r²SCAN run on bare Mo(100) slab, recoil ejection of Mo from the surface, kick along the outward normal to the Mo atom, which has 9 Mo-Mo bonds to the surface and is outermost, 0.79 nm² cell at 0 K finished: mean Mo-Mo bond length between it and the surface before the kick = 2.92 Å, net Bader charge of the kicked molybdenum atom prior to recoil = -0.09 e, average QTAIM charge of the Mo atoms directly bonded to it before the impulse = -0.02 e